| Crystal | System | Functional | Remark | log10 of the back-reaction rate constant in s⁻¹ at 400 °C |
|---|---|---|---|---|
| amorphous HfO2 with 6.7 OH per nm² | reaction MoCl5 → MoCl4* + Cl* at a full inhibitor layer of trimethoxy(propyl)silane (bound by Si(nPr)(OMe)3 + H* → SiC5H13O2* + CH4O; 2.5 per nm²), 1.19 nm² cell, gas at 10 Pa | transition-state theory on r2SCAN+rVV10 | not checked against measurements; a product has no bond to the surface, and might desorb; a surface atom is drawn up, over an unknown barrier; from a constrained structure, not a true saddle; one patch of a glass that a learned potential made; with estimated vibrations | -10.5 |